Calculated properties

[vdW-DF] beta-Ti3Au (space group Pm-3n), Fe substituting for Ti, 1 in 24: density of states within about 0.4 eV of the Fermi level = 1.083 states/eV per atom, spin polarisation near the Fermi level = 0.06 %, net spin moment of the cell = 0.622 μB, largest spin moment on one atom = 1.651 μB
[SOGGA] AlCo6Ge (space group P4/mmm, no. 123): density of states within about 0.4 eV of the Fermi level = 1.221 states/eV per atom, spin polarisation near the Fermi level = -64.47 %, largest spin moment on one atom = 1.614 μB
[HISS] Sc5As4Se (space group I4/m, no. 87): density of states within about 0.4 eV of the Fermi level = 0.172 states/eV per atom
[r2SCAN+SOC] In3Pd4 (space group R-3, no. 148), Sn at the In position, 1 out of 12: density of states within about 0.4 eV of the Fermi level = 0.331 states/eV per atom
[r2SCAN+SOC] Co3GaC (space group Pm-3m): density of states within about 0.4 eV of the Fermi level = 0.724 states/eV per atom
[r²SCAN] Zr8C4O (space group P-4m2, no. 115), neutral Zr self-interstitial, 26-atom supercell: density of states within about 0.4 eV of the Fermi level = 0.527 states/eV per atom
[HSE06] Cu2Zr2GeSiP2 (space group P-4m2, no. 115), neutral Ge antisite on the Si site, 32-atom supercell: density of states within about 0.4 eV of the Fermi level = 0.113 states/eV per atom
[PBEsol] ZnRh4La2Ge3 (space group C222, no. 21), Si at the Ge position (4-fold site), 1 out of 9: density of states within about 0.4 eV of the Fermi level = 0.604 states/eV per atom
[PBEsol] Rh4Co (space group I4/m), neutral Co-on-Rh antisite, 30-atom cell: density of states within about 0.4 eV of the Fermi level = 1.424 states/eV per atom, spin polarisation near the Fermi level = -2.53 %, net spin moment of the cell = 14.04 μB, largest spin moment on one atom = 1.647 μB
[r2SCAN+SOC] InNb6S8 (space group P3, no. 143): density of states within about 0.4 eV of the Fermi level = 0.289 states/eV per atom
[HSEsol] Y3CuAg2 (space group P4/mmm) (remark: doubtful): density of states within about 0.4 eV of the Fermi level = 0.555 states/eV per atom
[PBEsol] fluorite-type In2Pt, Mg at the In position, 1 out of 16: density of states within about 0.4 eV of the Fermi level = 0.404 states/eV per atom
[r2SCAN-L] Au5Cu (space group P-62m): density of states within about 0.4 eV of the Fermi level = 0.318 states/eV per atom
[PBEsol] rhombohedral barium bismuthate (space group R-3, no. 148), Ir at the Bi position (site 2 of 2), 1 out of 8: density of states within about 0.4 eV of the Fermi level = 0.147 states/eV per atom, spin polarisation near the Fermi level = -57.90 %, net spin moment of the cell = 2.015 μB, largest spin moment on one atom = 0.964 μB
[r²SCAN] Cu9Ni3Pt4 (space group Amm2, no. 38), neutral Ni vacancy (next to 7 Cu, 1 Ni and 4 Pt), 32-atom supercell: density of states within about 0.4 eV of the Fermi level = 0.589 states/eV per atom, spin polarisation near the Fermi level = -32.77 %, net spin moment of the cell = 5.333 μB, largest spin moment on one atom = 0.888 μB
[LDA] hcp Cd (space group P63/mmc), neutral H interstitial, 36-atom cell: density of states within about 0.4 eV of the Fermi level = 0.278 states/eV per atom
[OFR2] Sc4As3Te (space group Cmmm, no. 65), S at the Te position, 1 out of 4: density of states within about 0.4 eV of the Fermi level = 0.292 states/eV per atom
[LDA] Zn2Cu2La (space group I4/mmm, no. 139): density of states within about 0.4 eV of the Fermi level = 0.657 states/eV per atom
[r2SCAN+D3(BJ)-ATM] Ga2Zn5La (space group Immm, no. 71), Ge at the Ga position, 1 out of 8: density of states within about 0.4 eV of the Fermi level = 0.248 states/eV per atom
[r2SCAN+D3(BJ)-ATM] CuPdHf4 (space group Cmmm, no. 65), neutral Cu vacancy, 36-atom supercell: density of states within about 0.4 eV of the Fermi level = 0.629 states/eV per atom
[WC] Pt2Nb2Se3STe4, 2D sheet (remark: doubtful: the cells may differ in a second way, such as a distortion that only some of them made, so their differences needn't come from the stated change): density of states within about 0.4 eV of the Fermi level = 0.464 states/eV per atom
[HSE06] Al2CuMo (space group Cmmm, no. 65), neutral Mo vacancy, 32-atom supercell: density of states within about 0.4 eV of the Fermi level = 0.263 states/eV per atom
[PBEsol] NiFe2Te2, 2D sheet: density of states within about 0.4 eV of the Fermi level = 0.842 states/eV per atom, spin polarisation near the Fermi level = -29.38 %, largest spin moment on one atom = 2.250 μB
[r²SCAN] WV3 (space group P4/mmm, no. 123), Nb at the W position, 1 out of 8: density of states within about 0.4 eV of the Fermi level = 1.335 states/eV per atom